Computed values

crystal, space group, functional, formation energy from the elements [eV/atom]
NpTc₂, R-3m, r2SCAN, -0.03
MnCr2TiS6, P-31m, r2SCAN+rVV10, -1.20
CoRhSi2, P21, r2SCAN+rVV10, -0.61
MgMn₂Cr₂O₈, Imm2, r2SCAN+U, -2.23